Computed values

According to HSE06, TlScF6 in R-3, No. 148 has a formation energy from the elements of -3.02 eV per atom.
According to MACE-MPA-0 (machine-learned potential), Rh4PtSi2 in R-3m, No. 166 has a formation energy from the elements of -0.49 eV per atom.
According to PBEsol, Ta2VMo5 in I4/mmm, No. 139 has a formation energy from the elements of -0.14 eV per atom.
According to SevenNet-0 (machine-learned potential), Hf3Rh2PtAl3 in P-62m, No. 189 (remark: doubtful: it relaxed to a cell whose proportions differ from the given one's by over 8%) has a formation energy from the elements of -0.95 eV per atom.